Task: estimate the PET-OMat-S (machine-learned potential) result for AlCd3 (No. 187) (remark: without LO-TO splitting).
Answer: highest Γ-point phonon frequency 154 1/cm

Q: What does PET-MAD-S 1.6+D3(BJ) (machine-learned potential) give for GaScYN3 (No. 47) (remark: without LO-TO splitting)?
A: The highest Γ-point phonon frequency is 687 1/cm.